First-principles data

Crystal, Symmetry, System, Theory, Lattice constant a [Å], Lattice constant b [Å], Lattice constant c [Å], Mean distance from the doped site to its 4 nearest neighbours [Å], Change in volume per atom [%]
Hg3Zn3Se2Te4, "Pmm2, No. 25", "substitutional Cu on the Hg site (site 2 of 3), 1 in 6", r²SCAN, 4.272, 4.329, 18.68, 2.498, -3.201